Computed values

formula & case & theory & remark & result \\
\hline
H2O2/HF-mediated oxidation of the Ge-Ge bond of GeH2(GeH3)-GeH3 (cluster model for Ge) in water & one-step oxidation by 1 molar preassociated etchant with 3 added explicit waters & r²SCAN-D4/SMD//B3LYP-D4 & this method missed its lab check; B3LYP-D4 and ωB97M-V disagree, so the saddle may be misplaced; ωB97M-V's barriers for Ge and SiGe are far above those from measured etch rates & decadic logarithm of the Eyring–Polanyi rate per bond in s⁻¹ at 25 °C with the pre-formed etchant complex at 1 mol dm⁻³ -4.9 \\
AlCl2(H2O)-NHAl(OH)2(H2O) + H2O2(aq) Al-N bond-cleavage step without O-O scission, on a cluster model of AlN & 3 additional explicit water molecules, 1 M etchant, pathway in which the metal first binds the incoming group & ωB97M-V/C-PCM//B3LYP-D4 & this method missed its lab check; the change with temperature is unreliable; the metal has fewer neighbors than in many solids, so may react far more easily than its film; the metal may hold too few waters; ωB97M-V's barriers on metals are below measured ones; forms with a further bridge, which can be much lower, were left out & log10 of the per-bond transition state theory rate in s⁻¹ at 80 °C in 1 M etchant 1.6 \\
the aqueous cleavage of the Si-P bond of SiH2(OH)-PH2 (a cluster model of phosphorus-doped silicon) by OH⁻ with N(CH3)4⁺ & 3 further explicit waters, etchant at 1 mol/L, its parts already together, associative path & r²SCAN-D4/SMD//B3LYP-D4 & this method missed its lab check; the change with temperature is unreliable & decadic logarithm of the Eyring–Polanyi rate per bond in s⁻¹ at 80 °C with the pre-formed etchant complex at 1 mol dm⁻³ 4.4 \\
the aqueous cleavage of the Si-N bond of Si(OH)3-N(SiH3)2 (a cluster model of silicon nitride) by water (helped by acetic acid) & 3 further explicit waters, etchant at 1 mol/L, associative path & PBE0-D3(BJ)/SMD//B3LYP-D4 & this method missed its lab check; the change with temperature is unreliable; ωB97M-V's Si-N barriers are far below those from measured etch rates & log10 of the per-bond transition state theory rate in s⁻¹ at 80 °C in 1 M etchant -0.6 \\